{"formula": "isolated Ag_ad on pseudomorphic Ag_2ML/Mo(110)", "xc": "r2SCAN+rVV10", "remark": "not checked against measurements; a lower route may have been missed; the added element's arrangement is assumed", "exchange diffusion barrier with a surface atom [eV]": 0.837}
{"formula": "isolated Ir adatom on Cu(110) under 3% biaxial compressive strain", "xc": "r2SCAN+rVV10", "remark": "not checked against measurements; the adatom is metastable, as it's lower once it enters or rearranges the surface; the adatom is partly embedded, or the surface buckles under it", "exchange diffusion barrier with a surface atom [eV]": 0.119}
{"formula": "a single Ir adatom on Mg(0001)", "xc": "RPBE", "remark": "the same calculation in r2SCAN+rVV10 missed its lab check on barriers; the adatom is metastable, as it's lower once it enters or rearranges the surface", "exchange diffusion barrier with a surface atom [eV]": 0.118}
{"formula": "single ruthenium adatom on one pseudomorphic layer of Ru on W(110)", "xc": "DFT-PBEsol", "remark": "not checked against measurements; the search for paths was incomplete; it may sink or react before it hops; the clean slab's structure differs between functionals; the added element's arrangement is assumed", "exchange diffusion barrier with a surface atom [eV]": 0.099}